Calculated properties

## Ba7Ta3O15 [P1]
DFT-r2SCAN results
mean Bader effective charge Q$_{B}$ of Ba: 1.58 e
mean Bader effective charge Q$_{B}$ of Ta: 2.91 e
mean Bader effective charge Q$_{B}$ of O: -1.32 e

## SrFeCoSi2 [I-4m2]
DFT-r2SCAN results
mean Bader effective charge Q$_{B}$ of Sr: 1.37 e
mean Bader effective charge Q$_{B}$ of Fe: -0.31 e
mean Bader effective charge Q$_{B}$ of Co: -0.53 e
mean Bader effective charge Q$_{B}$ of Si: -0.27 e

## triclinic C$_{12}$H$_{11}$ClN$_{4}$O [No. 2]
r²SCAN+rVV10 results
mean Bader effective charge Q$_{B}$ of C: 0.42 e
mean Bader effective charge Q$_{B}$ of H: 0.14 e
mean Bader effective charge Q$_{B}$ of O: -1.18 e
mean Bader effective charge Q$_{B}$ of N: -1.30 e
mean Bader effective charge Q$_{B}$ of Cl: -0.18 e

## monoclinic B2 Na3 O6 Sc1 [No. 14]
DFT-r2SCAN results
mean Bader effective charge Q$_{B}$ of Na: 0.88 e
mean Bader effective charge Q$_{B}$ of Sc: 2.15 e
mean Bader effective charge Q$_{B}$ of B: 2.40 e
mean Bader effective charge Q$_{B}$ of O: -1.60 e

## monoclinic As1 Pd1 Se4 [No. 10]
r²SCAN+rVV10 results
mean Bader effective charge Q$_{B}$ of Pd: 0.32 e
mean Bader effective charge Q$_{B}$ of As: 0.65 e
mean Bader effective charge Q$_{B}$ of Se: -0.24 e

## triclinic C$_{18}$H$_{24}$Au$_{2}$Cl$_{2}$N$_{8}$P$_{2}$ [No. 2]
r²SCAN+rVV10 results
mean Bader effective charge Q$_{B}$ of Au: 0.05 e
mean Bader effective charge Q$_{B}$ of C: 0.26 e
mean Bader effective charge Q$_{B}$ of P: 2.11 e
mean Bader effective charge Q$_{B}$ of N: -1.27 e
mean Bader effective charge Q$_{B}$ of H: 0.09 e
mean Bader effective charge Q$_{B}$ of Cl: -0.56 e

## orthorhombic ordered Sr$_{0.5}$Ca$_{0.5}$Ga [No. 63]
DFT-r2SCAN results
mean Bader effective charge Q$_{B}$ of Sr: 1.29 e
mean Bader effective charge Q$_{B}$ of Ca: 1.34 e
mean Bader effective charge Q$_{B}$ of Ga: -1.32 e

## TlSO3F [Pnma]
DFT-r2SCAN results
mean Bader effective charge Q$_{B}$ of Tl: 0.91 e
mean Bader effective charge Q$_{B}$ of S: 4.03 e
mean Bader effective charge Q$_{B}$ of O: -1.40 e
mean Bader effective charge Q$_{B}$ of F: -0.73 e

## fcc Cs
DFT-r2SCAN results
mean Bader effective charge Q$_{B}$ of Cs: 0.02 e

## monoclinic CsLiCoBr$_{4}$ (cesium lithium cobalt bromide) [No. 11]
r²SCAN+U+rVV10 results
mean Bader effective charge Q$_{B}$ of Cs: 0.86 e
mean Bader effective charge Q$_{B}$ of Li: 0.91 e
mean Bader effective charge Q$_{B}$ of Co: 1.06 e
mean Bader effective charge Q$_{B}$ of Br: -0.71 e

## tetragonal CaCoRhAs$_{2}$ (calcium cobalt rhodium arsenide) [No. 119]
DFT-r2SCAN results
mean Bader effective charge Q$_{B}$ of Ca: 1.42 e
mean Bader effective charge Q$_{B}$ of Co: 0.17 e
mean Bader effective charge Q$_{B}$ of Rh: -0.51 e
mean Bader effective charge Q$_{B}$ of As: -0.54 e

## orthorhombic Fe1 H1 O4 P1 [No. 62]
r²SCAN+U results
mean Bader effective charge Q$_{B}$ of Fe: 1.54 e
mean Bader effective charge Q$_{B}$ of H: 0.66 e
mean Bader effective charge Q$_{B}$ of P: 3.88 e
mean Bader effective charge Q$_{B}$ of O: -1.52 e

## tetragonal intermetallic SrCaGa [No. 107]
DFT-r2SCAN results
mean Bader effective charge Q$_{B}$ of Sr: 1.11 e
mean Bader effective charge Q$_{B}$ of Ca: 1.09 e
mean Bader effective charge Q$_{B}$ of Ga: -2.19 e

## Rh2Zn5 [R-3m]
DFT-r2SCAN results
mean Bader effective charge Q$_{B}$ of Rh: -0.72 e
mean Bader effective charge Q$_{B}$ of Zn: 0.29 e

## orthorhombic As3 S1 Sc4 [No. 65]
DFT-r2SCAN results
mean Bader effective charge Q$_{B}$ of Sc: 1.68 e
mean Bader effective charge Q$_{B}$ of As: -1.73 e
mean Bader effective charge Q$_{B}$ of S: -1.50 e

## monoclinic BaGa$_{2}$SnSe$_{6}$ (barium gallium tin selenide) [No. 15]
r²SCAN+rVV10 results
mean Bader effective charge Q$_{B}$ of Ba: 1.49 e
mean Bader effective charge Q$_{B}$ of Ga: 1.09 e
mean Bader effective charge Q$_{B}$ of Sn: 1.27 e
mean Bader effective charge Q$_{B}$ of Se: -0.82 e

## orthorhombic intermetallic Fe$_{3}$Zn$_{5}$ [No. 65]
DFT-r2SCAN results
mean Bader effective charge Q$_{B}$ of Fe: 0.09 e
mean Bader effective charge Q$_{B}$ of Zn: -0.05 e

## monoclinic VFe$_{3}$As$_{4}$ (vanadium iron arsenide) [No. 6]
DFT-r2SCAN results
mean Bader effective charge Q$_{B}$ of V: 1.12 e
mean Bader effective charge Q$_{B}$ of Fe: 0.49 e
mean Bader effective charge Q$_{B}$ of As: -0.65 e

## monoclinic At1 Br4 Tl1 [No. 15]
r²SCAN+rVV10 results
mean Bader effective charge Q$_{B}$ of Tl: 1.12 e
mean Bader effective charge Q$_{B}$ of At: 0.38 e
mean Bader effective charge Q$_{B}$ of Br: -0.38 e

## monoclinic intermetallic EuGa [No. 12]
DFT-r2SCAN results
mean Bader effective charge Q$_{B}$ of Eu: 1.13 e
mean Bader effective charge Q$_{B}$ of Ga: -1.13 e

## Na4Y3NpS8 [R-3m]
DFT-r2SCAN results
mean Bader effective charge Q$_{B}$ of Na: 0.87 e
mean Bader effective charge Q$_{B}$ of Y: 2.03 e
mean Bader effective charge Q$_{B}$ of Np: 1.89 e
mean Bader effective charge Q$_{B}$ of S: -1.43 e

## tetragonal NpNi$_{2}$Ge$_{2}$ (neptunium nickel germanide) [No. 139]
DFT-r2SCAN results
mean Bader effective charge Q$_{B}$ of Np: 1.50 e
mean Bader effective charge Q$_{B}$ of Ni: -0.30 e
mean Bader effective charge Q$_{B}$ of Ge: -0.45 e

## Tl2ZnV3F12 [C2/m]
r²SCAN+U results
mean Bader effective charge Q$_{B}$ of Tl: 0.91 e
mean Bader effective charge Q$_{B}$ of Zn: 1.54 e
mean Bader effective charge Q$_{B}$ of V: 1.98 e
mean Bader effective charge Q$_{B}$ of F: -0.77 e

## monoclinic P6 Se18 Zn4 [No. 12]
r²SCAN+rVV10 results
mean Bader effective charge Q$_{B}$ of Zn: 0.79 e
mean Bader effective charge Q$_{B}$ of P: 0.48 e
mean Bader effective charge Q$_{B}$ of Se: -0.34 e

## orthorhombic intermetallic VRhIrPt [No. 47]
DFT-r2SCAN results
mean Bader effective charge Q$_{B}$ of V: 1.37 e
mean Bader effective charge Q$_{B}$ of Rh: -0.20 e
mean Bader effective charge Q$_{B}$ of Ir: -0.53 e
mean Bader effective charge Q$_{B}$ of Pt: -0.65 e

## Ti3Bi [P21/m]
DFT-r2SCAN results
mean Bader effective charge Q$_{B}$ of Ti: 0.48 e
mean Bader effective charge Q$_{B}$ of Bi: -1.45 e

## tetragonal Bi$_{2}$MgTiO$_{6}$ (bismuth magnesium titanium oxide) [No. 99]
DFT-r2SCAN results
mean Bader effective charge Q$_{B}$ of Bi: 1.95 e
mean Bader effective charge Q$_{B}$ of Mg: 1.75 e
mean Bader effective charge Q$_{B}$ of Ti: 2.27 e
mean Bader effective charge Q$_{B}$ of O: -1.32 e

## hexagonal intermetallic Ti$_{10}$Sn$_{3}$Bi$_{3}$ [No. 189]
DFT-r2SCAN results
mean Bader effective charge Q$_{B}$ of Ti: 0.95 e
mean Bader effective charge Q$_{B}$ of Sn: -1.66 e
mean Bader effective charge Q$_{B}$ of Bi: -1.51 e

## monoclinic Tl$_{2}$VF$_{6}$ (thallium vanadium fluoride) [No. 12]
r²SCAN+U results
mean Bader effective charge Q$_{B}$ of Tl: 0.92 e
mean Bader effective charge Q$_{B}$ of V: 2.42 e
mean Bader effective charge Q$_{B}$ of F: -0.71 e

## ReBrCl6 [C2/c]
r²SCAN+rVV10 results
mean Bader effective charge Q$_{B}$ of Re: 1.98 e
mean Bader effective charge Q$_{B}$ of Br: 0.20 e
mean Bader effective charge Q$_{B}$ of Cl: -0.36 e

## orthorhombic Li8 P2 S1 [No. 71]
DFT-r2SCAN results
mean Bader effective charge Q$_{B}$ of Li: 0.86 e
mean Bader effective charge Q$_{B}$ of P: -2.53 e
mean Bader effective charge Q$_{B}$ of S: -1.84 e

## monoclinic intermetallic Mg$_{2}$Ga$_{5}$ [No. 12]
DFT-r2SCAN results
mean Bader effective charge Q$_{B}$ of Mg: 1.54 e
mean Bader effective charge Q$_{B}$ of Ga: -0.62 e